Calculated properties

HgC4N3H5Cl2 (#11)
functional: r2SCAN+rVV10
mean atoms-in-molecules (AIM) basin volume for Hg: 19.7 Å³
mean atoms-in-molecules (AIM) basin volume for C: 9.0 Å³
mean atoms-in-molecules (AIM) basin volume for N: 14.5 Å³
mean atoms-in-molecules (AIM) basin volume for H: 4.6 Å³
mean atoms-in-molecules (AIM) basin volume for Cl: 29.3 Å³

CaMnCuGe2 (#119)
functional: r2SCAN
mean atoms-in-molecules (AIM) basin volume for Ca: 13.9 Å³
mean atoms-in-molecules (AIM) basin volume for Mn: 14.3 Å³
mean atoms-in-molecules (AIM) basin volume for Cu: 15.9 Å³
mean atoms-in-molecules (AIM) basin volume for Ge: 23.5 Å³

Y5Ni2Te2 (#63)
functional: r2SCAN+rVV10
mean atoms-in-molecules (AIM) basin volume for Y: 19.1 Å³
mean atoms-in-molecules (AIM) basin volume for Ni: 24.2 Å³
mean atoms-in-molecules (AIM) basin volume for Te: 39.2 Å³

Sr3Sb5 (#2)
functional: r2SCAN+rVV10
mean atoms-in-molecules (AIM) basin volume for Sr: 21.0 Å³
mean atoms-in-molecules (AIM) basin volume for Sb: 40.3 Å³

Y7AsP5 (#63)
functional: r2SCAN
mean atoms-in-molecules (AIM) basin volume for Y: 16.8 Å³
mean atoms-in-molecules (AIM) basin volume for As: 38.4 Å³
mean atoms-in-molecules (AIM) basin volume for P: 31.1 Å³

Ba3PtAg2 (#10)
functional: r2SCAN
mean atoms-in-molecules (AIM) basin volume for Ba: 32.3 Å³
mean atoms-in-molecules (AIM) basin volume for Pt: 39.3 Å³
mean atoms-in-molecules (AIM) basin volume for Ag: 39.9 Å³

Zr4CO (#10)
functional: r2SCAN
mean atoms-in-molecules (AIM) basin volume for Zr: 18.6 Å³
mean atoms-in-molecules (AIM) basin volume for C: 14.4 Å³
mean atoms-in-molecules (AIM) basin volume for O: 11.3 Å³

Cu2VO3(AsO4) (#8)
functional: r2SCAN+U
mean atoms-in-molecules (AIM) basin volume for Cu: 10.2 Å³
mean atoms-in-molecules (AIM) basin volume for V: 7.3 Å³
mean atoms-in-molecules (AIM) basin volume for As: 7.4 Å³
mean atoms-in-molecules (AIM) basin volume for O: 14.5 Å³

Ca2Ir2GaGe3 (Cm)
functional: r2SCAN
mean atoms-in-molecules (AIM) basin volume for Ca: 13.3 Å³
mean atoms-in-molecules (AIM) basin volume for Ir: 23.9 Å³
mean atoms-in-molecules (AIM) basin volume for Ga: 18.0 Å³
mean atoms-in-molecules (AIM) basin volume for Ge: 19.7 Å³

Cs2RbAuF6 (#225)
functional: r2SCAN
mean atoms-in-molecules (AIM) basin volume for Cs: 37.4 Å³
mean atoms-in-molecules (AIM) basin volume for Rb: 23.2 Å³
mean atoms-in-molecules (AIM) basin volume for Au: 14.8 Å³
mean atoms-in-molecules (AIM) basin volume for F: 16.7 Å³

SrMgCu4 (#216)
functional: r2SCAN
mean atoms-in-molecules (AIM) basin volume for Sr: 17.0 Å³
mean atoms-in-molecules (AIM) basin volume for Mg: 7.7 Å³
mean atoms-in-molecules (AIM) basin volume for Cu: 18.6 Å³

TiRhIrAl (F-43m)
functional: r2SCAN
mean atoms-in-molecules (AIM) basin volume for Ti: 8.7 Å³
mean atoms-in-molecules (AIM) basin volume for Rh: 19.0 Å³
mean atoms-in-molecules (AIM) basin volume for Ir: 23.7 Å³
mean atoms-in-molecules (AIM) basin volume for Al: 5.4 Å³